First-principles data

According to rev-vdW-DF2, an ordered monolayer of the carboxylic acid C9H18O2 (R-COOH → RCOO* + ½ H2, R = octyl) on pristine (0001) facet of Re (4.36 molecules per nm², 2 per cell) (remark: this kind of calculation missed its lab check; such tilts were far too large) has an avg. tail tilt vs. surface normal of 41.5 °. At the rev-vdW-DF2 level, an ordered monolayer of the phosphonic acid C11H26NO3P (R-PO(OH)2 → RPO3H* + H*, R = 11-aminoundecyl, H* on a surface anion) on adsorbate-free AlN(10-10) (2.59 molecules per nm², 2 per cell) (remark: this kind of calculation missed its lab check; such tilts were far too large; protons moved, so the layer isn't quite the equation's product) shows an avg. tail tilt vs. surface normal of 63 °. At the rev-vdW-DF2 level, an ordered monolayer of the carboxylic acid C5H10O2 (R-COOH → RCOO* + ½ H2, R = butyl) on bare Ir(111) (4.49 molecules per nm², 2 per cell) (remark: this kind of calculation missed its lab check; such tilts were far too large) shows an avg. tail tilt vs. surface normal of 41 °. According to rev-vdW-DF2, an ordered monolayer of the sulfonic acid C6H6O3S (R-SO3H → RSO3* + ½ H2, R = phenyl) on bare NiAl(110) (3.46 molecules per nm², 2 per cell) (remark: this kind of calculation missed its lab check; such tilts were far too large) has an avg. tail tilt vs. surface normal of 52 °. At the rev-vdW-DF2 level, an ordered monolayer of the phosphonic acid C6H7O3P (R-PO(OH)2 → RPO3H* + ½ H2, R = phenyl) on pristine (110) facet of W (4.04 molecules per nm², 2 per cell) (remark: this kind of calculation missed its lab check; such tilts were far too large; a ring has leant over, and binds through its carbons; a proton has passed between the heads, so the equation gives their average form) shows an avg. tail tilt vs. surface normal of 70 °. According to rev-vdW-DF2, an ordered monolayer of the carboxylic acid C13H10O2 (R-COOH → RCOO* + ½ H2, R = biphenyl-4-yl) on pristine (111) facet of Rh (4.6 molecules per nm², 2 per cell) (remark: this kind of calculation missed its lab check; such tilts were far too large) has an avg. tail tilt vs. surface normal of 1 °. At the rev-vdW-DF2 level, an ordered monolayer of the sulfonic acid C12H26O3S (R-SO3H → RSO3* + H*, R = dodecyl, H* on a surface anion) on bare MgO(100) (3.25 molecules per nm², 2 per cell) (remark: this kind of calculation missed its lab check; such tilts were far too large) shows an avg. tail tilt vs. surface normal of 54 °. According to rev-vdW-DF2, an ordered monolayer of the amine C6H7N (R-NH2 → RNH2*, R = phenyl) on pristine (110) facet of Ta (3.72 molecules per nm², 2 per cell) (remark: this kind of calculation missed its lab check; such tilts were far too large; a ring has leant over, and binds through its carbons) has an avg. tail tilt vs. surface normal of 59 °. At the rev-vdW-DF2 level, an ordered monolayer of the phosphonic acid C12H27O3P (R-PO(OH)2 → RPO3H* + ½ H2, R = dodecyl) on pristine (10-10) facet of Ru (3.49 molecules per nm², 2 per cell) (remark: this kind of calculation missed its lab check; such tilts were far too large) shows an avg. tail tilt vs. surface normal of 52.5 °. At the rev-vdW-DF2 level, an ordered monolayer of the thiol C11H22S (R-SH → RS* + H*, R = undec-10-enyl, H* on a surface anion) on bare monoclinic HfO2(001) (2.53 molecules per nm², 2 per cell) (remark: this kind of calculation missed its lab check; such tilts were far too large; includes a rearrangement of the surface) shows an avg. tail tilt vs. surface normal of 64.5 °. At the rev-vdW-DF2 level, an ordered monolayer of the phosphonic acid C4H11O3P (R-PO(OH)2 → RPO3H* + ½ H2, R = butyl) on pristine (110) facet of Cu (3.19 molecules per nm², 2 per cell) (remark: this kind of calculation missed its lab check; such tilts were far too large) shows an avg. tail tilt vs. surface normal of 65.5 °. At the rev-vdW-DF2 level, an ordered monolayer of the carboxylic acid C19H38O2 (R-COOH → RCOO* + H*, R = octadecyl, H* on a surface anion) on adsorbate-free RuO2(110) (5.1 molecules per nm², 2 per cell) (remark: this kind of calculation missed its lab check; r2SCAN+rVV10's magnetism here may be an artefact; such tilts were far too large; not every molecule is bonded to the surface; protons moved, so the layer isn't quite the equation's product; without spin, though the layer may be magnetic) shows an avg. tail tilt vs. surface normal of 35.5 °. According to rev-vdW-DF2, an ordered monolayer of the phosphonic acid C8H19O3P (R-PO(OH)2 → RPO3H* + H*, R = octyl, H* on a surface anion) on pristine (110) surface of rutile GeO2 (3.74 molecules per nm², 2 per cell) (remark: this kind of calculation missed its lab check; sensitive to the slab's thickness; such tilts were far too large; a proton has passed between the heads, so the equation gives their average form) has an avg. tail tilt vs. surface normal of 49.5 °. At the rev-vdW-DF2 level, an ordered monolayer of the carboxylic acid C12H24O3 (R-COOH → RCOO* + ½ H2, R = 11-hydroxyundecyl) on pristine (111) facet of Ag (3.97 molecules per nm², 2 per cell) (remark: this kind of calculation missed its lab check; such tilts were far too large) shows an avg. tail tilt vs. surface normal of 50 °. According to rev-vdW-DF2, an ordered monolayer of the carboxylic acid C7H6O2 (R-COOH → RCOO* + ½ H2, R = phenyl) on pristine (111) facet of Pd (3.81 molecules per nm², 2 per cell) (remark: this kind of calculation missed its lab check; r2SCAN+rVV10's magnetism here may be an artefact; such tilts were far too large) has an avg. tail tilt vs. surface normal of 7.5 °. At the rev-vdW-DF2 level, an ordered monolayer of the carboxylic acid C7HF5O2 (R-COOH → RCOO* + H*, R = pentafluorophenyl, H* on a surface anion) on clean wz-ZnO(10-10) surface (3.98 molecules per nm², 2 per cell) (remark: this kind of calculation missed its lab check; such tilts were far too large) shows an avg. tail tilt vs. surface normal of 10 °. At the rev-vdW-DF2 level, an ordered monolayer of the silanetriol C18H40O3Si (O-H* + R-Si(OH)3 → O-Si(OH)2R* + H2O, R = octadecyl) on hydroxylated monoclinic ZrO2 (-111) with a bridging OH coverage of 4.5 per nm² (4.51 molecules per nm², 2 per cell) (remark: this kind of calculation missed its lab check; such tilts were far too large; the silanes aren't cross-linked; includes a rearrangement of the surface) shows an avg. tail tilt vs. surface normal of 40 °. According to rev-vdW-DF2, an ordered monolayer of the carboxylic acid C12H22O2 (R-COOH → RCOO* + ½ H2, R = undec-10-enyl) on pristine (111) facet of Al (4.15 molecules per nm², 2 per cell) (remark: this kind of calculation missed its lab check; such tilts were far too large) has an avg. tail tilt vs. surface normal of 44 °. At the rev-vdW-DF2 level, an ordered monolayer of the phosphonic acid C6H7O3P (R-PO(OH)2 → RPO3H* + ½ H2, R = phenyl) on uncoated θ-TaN(0001) whose outermost layer is Ta (4.48 molecules per nm², 2 per cell) (remark: this kind of calculation missed its lab check; such tilts were far too large; a packing with broken molecules is lower, so the layer may not last) shows an avg. tail tilt vs. surface normal of 3 °. According to rev-vdW-DF2, an ordered monolayer of the carboxylic acid C19H38O2 (R-COOH → RCOO* + H*, R = octadecyl, H* on a surface anion) on uncoated beta-Ga2O3(010) (4.37 molecules per nm², 3 per cell) (remark: this kind of calculation missed its lab check; such tilts were far too large) has an avg. tail tilt vs. surface normal of 38.3 °. At the rev-vdW-DF2 level, an ordered monolayer of the phosphonic acid C11H25O4P (R-PO(OH)2 → RPO3H* + H*, R = 11-hydroxyundecyl, H* on a surface anion) on pristine (110) surface of rutile SnO2 (4.66 molecules per nm², 2 per cell) (remark: this kind of calculation missed its lab check; sensitive to the slab's thickness; such tilts were far too large; not every molecule is bonded to the surface; a proton has passed between the heads, so the equation gives their average form) shows an avg. tail tilt vs. surface normal of 35.5 °.